DFT results

r2SCAN+D3(BJ)-ATM+SOC gives a Sb-for-Mo substitution in TiMoAlN (space group P6_3mc, #186) (1 in 8) an electronic DOS in a window of about ±0.4 eV centered on the Fermi energy of 0.591 states/eV per atom.

DFT-LDA predicts that a neutral Zn vacancy (next to 3 Zn) in Y2PtZn3 (space group Pmm2) (24-atom cell) has an electronic DOS in a window of about ±0.4 eV centered on the Fermi energy of 0.690 states/eV per atom.

DFT (PBEsol) predicts that a neutral Zn-on-In antisite defect in ZnIn2 (space group Fm-3m, #225) (24-atom cell) (remark: doubtful) has an electronic DOS in a window of about ±0.4 eV centered on the Fermi energy of 0.344 states/eV per atom.

MS1 predicts that In substituting for Sn in Nb4SnC2P (space group P-6m2) (1 in 4) has an electronic DOS in a window of about ±0.4 eV centered on the Fermi energy of 0.409 states/eV per atom.

TM predicts that YSc2Pt9 (space group P4/mmm) has an electronic DOS in a window of about ±0.4 eV centered on the Fermi energy of 0.642 states/eV per atom.

SCAN+rVV10 predicts that a neutral Rh vacancy (site 2 of 2) in Rh2PtAl (space group I-4m2, #119) (32-atom cell) has an electronic DOS in a window of about ±0.4 eV centered on the Fermi energy of 0.795 states/eV per atom.

vdW-DF2 predicts that HfMnInS3 (space group Cmcm, #63) (remark: not the ground state) has an electronic DOS in a window of about ±0.4 eV centered on the Fermi energy of 0.441 states/eV per atom, a spin polarization near the Fermi level of -72.42 % and a largest single-site spin moment (m_max) of 3.539 μB.

r2SCAN-L gives Mg3YZn3 (space group P6_3/m, #176) an electronic DOS in a window of about ±0.4 eV centered on the Fermi energy of 0.397 states/eV per atom.

vdW-DF-C09 gives a neutral native Ba interstitial in BaSrPd2Ga2 (space group P-3m1, #164) (24-atom cell) an electronic DOS in a window of about ±0.4 eV centered on the Fermi energy of 0.631 states/eV per atom.

DFT (PBEsol) gives Pt substituting for Ag (site 2 of 3) in Ag5Cu4 (space group C2/m) (1 in 20) an electronic DOS in a window of about ±0.4 eV centered on the Fermi energy of 0.301 states/eV per atom.

DFT (PBEsol) predicts that NiAg2CuO4 (space group P2/m) (remark: doubtful: this method may have relaxed the cell to another structure than the given one) has an electronic DOS in a window of about ±0.4 eV centered on the Fermi energy of 0.549 states/eV per atom, a spin polarization near the Fermi level of -10.64 % and a largest single-site spin moment (m_max) of 0.452 μB.

r2SCAN+SOC gives As substituting for Pd in MnP-type PdSi (space group Pnma) (1 in 16) an electronic DOS in a window of about ±0.4 eV centered on the Fermi energy of 0.302 states/eV per atom.

M06-SX predicts that Hf substituting for Ta in TaVAl6 (space group P4/mmm) (1 in 4) has an electronic DOS in a window of about ±0.4 eV centered on the Fermi energy of 0.122 states/eV per atom.

DFT (PBEsol) predicts that a Bi-for-Sn substitution in La6Sn2NO (space group Fm-3m, #225) (1 in 8) has an electronic DOS in a window of about ±0.4 eV centered on the Fermi energy of 0.801 states/eV per atom.

hybrid DFT (HSE06) predicts that niobium-germanium (space group Cmcm, #63) has an electronic DOS in a window of about ±0.4 eV centered on the Fermi energy of 0.490 states/eV per atom.

DFT (r2SCAN) predicts that CoPt3Cu4 (space group C2, #5) has an electronic DOS in a window of about ±0.4 eV centered on the Fermi energy of 0.560 states/eV per atom, a spin polarization near the Fermi level of -31.50 % and a largest single-site spin moment (m_max) of 2.115 μB.

hybrid DFT (HSE06) gives a neutral Al vacancy (site 5 of 5) in Ga3Al5N7As (space group Cm, #8) (32-atom cell) an electronic DOS in a window of about ±0.4 eV centered on the Fermi energy of 0.173 states/eV per atom.

optB88-vdW gives TiIrGe (space group P-62c) an electronic DOS in a window of about ±0.4 eV centered on the Fermi energy of 0.454 states/eV per atom.

DFT (PBEsol) gives a neutral Ir vacancy (5-fold site) in La2Ir3ZnGe4 (space group C222) (30-atom cell) an electronic DOS in a window of about ±0.4 eV centered on the Fermi energy of 0.546 states/eV per atom.

v2-sregTM gives a neutral B-on-Ni antisite in HfNi2B2 (space group I4/mmm) (25-atom cell) an electronic DOS in a window of about ±0.4 eV centered on the Fermi energy of 0.514 states/eV per atom.

DFT-LDA gives YSi2 (space group P6/mmm) an electronic DOS in a window of about ±0.4 eV centered on the Fermi energy of 0.520 states/eV per atom.

DFT-LDA gives W2AlInO8 (space group Pmmm, #47) an electronic DOS in a window of about ±0.4 eV centered on the Fermi energy of 0.281 states/eV per atom.

hybrid DFT (HSE06) predicts that a Na-for-Ti substitution (site 2 of 2) in D024 TiPd3 (space group P6_3/mmc, #194) (1 in 12) has an electronic DOS in a window of about ±0.4 eV centered on the Fermi energy of 0.147 states/eV per atom.

HSEsol gives a Ru-for-Rh substitution in RhAuSn2 (space group P-3m1, #164) (1 in 9) an electronic DOS in a window of about ±0.4 eV centered on the Fermi energy of 0.392 states/eV per atom.